r2SCAN predicts that Mg at the Σ9 (114)[1-10] symmetric tilt grain boundary in fcc Ir (one solute atom per 1.25 nm²) (remark: this method missed its lab check) has a segregation energy from a substitutional site in bulk Ir (negative if bound) (most stable site) of -0.73 eV.